| Crystal | Space group | Case | Functional | Remark | Result |
|---|---|---|---|---|---|
| orthorhombic VBiO4 | Pnna | tungsten replacing vanadium, 1-in-8 replacement | r2SCAN | - | a 5.706 Å; b 11.21 Å; c-axis lattice parameter 4.878 Å; mean dopant-site bond length (CN = 4) 1.856 Å; per-atom volume change ΔV/V0 0.186 % |
| monoclinic Ga2V2Nb(001) slab | C2/m | d_slab = 4.8 Å | HSE06 | - | work function Φ 2.98 eV |
| CrAl2 | Cmcm | - | PBEsol | - | density of states N(E) averaged over approximately EF ± 0.4 eV 0.511 states/eV per atom; maximum local spin moment 1.827 μ_B |
| rhombohedral Ni4RuSi10 | R-3m | - | PBEsol | - | density of states N(E) averaged over approximately EF ± 0.4 eV 0.274 states/eV per atom |
| monoclinic Sr2SiO4 | - | rubidium replacing strontium (8-fold site), 1-in-8 replacement | BLYP | doubtful: it includes the strain energy of another functional's geometry | substitutional energy 4.85 eV |
| rhombohedral GeAs2Te4 | R-3m | nanosheet, 1 layer thick | LDA | - | E_vac − E_CBM 4.37 eV |
| tetragonal AuTa8 | I4/mmm | - | EAM (force field) | - | lowest zone-center optical phonon frequency (negative if imaginary) 59.51 cm^-1 |
| Os2B3 | P63/mmc | (10-10) surface, 10.1 Å film | HSE06 | - | calculated bandgap 0.00 eV |
| tetragonal ZnFe | P4/mmm | - | HSE06 | - | calculated bandgap 0.00 eV |
| tetragonal IrV8(100) slab | I4/mmm | d_slab = 17.8 Å | r2SCAN+SOC | - | work function Φ 3.95 eV |
| tetragonal AlZn2Y2(100) slab | P4/mbm | d_slab = 13.8 Å | r2SCAN | - | surface energy per unit area 1.30 J m-2 |
| rhombohedral Sn2Pd4ScMg | R-3m | neutral vacancy on the magnesium sublattice, pure-element reservoirs, 32-atom supercell | HSE06 | doubtful: it includes the strain energy of another functional's geometry | energy of formation 2.14 eV |
| tetragonal CaGeN | P4/nmm | neutral vacancy on the germanium sublattice, pure-element reservoirs, 24-atom supercell | r2SCAN | - | energy of formation 1.84 eV |
| Sc2Pt4SiGe | Amm2 | - | r2SCAN | - | density of states N(E) averaged over approximately EF ± 0.4 eV 0.282 states/eV per atom; Hill shear modulus 70.77 GPa; VRH Young's modulus 187.8 GPa; alloy formation enthalpy from the Cmcm parent compounds ScPt2Si and ScPt2Ge 3.658 meV atom⁻¹; VRH Poisson's ratio 0.327; aggregate compressional wave velocity VP 4.707 km s⁻¹ |
| tetragonal NbNiO4 | I4_1md | neutral vacancy on the niobium sublattice, simulation box of 36 atoms | PBEsol | doubtful: the moment doesn't fit the electron count, so bands are partly filled on this k-mesh | calculated HOMO-LUMO gap 0.000 eV |
| BaAgSbSe3 | P21/m | (110) surface, 11.3 Å film | rev-vdW-DF2 | - | IP 4.45 eV |